First-principles data

| Crystal | Symmetry | System | Method | CBM effective mass [m_0] |
|---|---|---|---|---|
| orthorhombic Cu4CdHgI8 | Amm2 | - | SCAN+rVV10 | 0.28 |
| monoclinic Pb3MoO6 | C2/m | biaxially strained by -3% in the (001) plane | MS2 | 0.64 |